Simulation summary

We ran r2SCAN+rVV10 on an unsupported (101) nanosheet comprising 6 cationic layers of t-HfO2 (P42/nmc) (indexed on a 3.6 × 3.6 × 5.2 Å cell, bare, doped with 2 In for Hf and 1 O vacancy per 45 Å² cell, dopants in the middle layers) (remark: not checked against measurements; the doped film is only metastable) and found that its ⟨ECoN⟩ of In is 6.25, its average nearest-neighbor bond length of In is 2.201 angstrom, its average Bader charge of In is 1.99 e, its shortest In–In distance is 3.57 angstrom, its minimum distance between In and the oxygen vacancy is 2.18 angstrom and its change in bond vectors far from the dopant atoms (mean) is 0.13 angstrom.